DFT results

Crystal, Space group, Functional, Remark, Mixing energy relative to VPd3 and TaPd3 in the Pm-3m structure [meV/atom]
Pd9V2Ta, P-3m1, HSE06 hybrid DFT, doubtful, -132.4